Simulation summary

HSE06+D3(BJ) gives Sb on the Se site (SbSe) (site 3 of 3) in hexagonal ordered WSe1.5Te0.5 (P-6m2) (1 out of 18) a calculated largest Eg near the Fermi energy of 0.856 eV and a calculated energy separation between the highest filled and lowest empty states of 0.000 eV.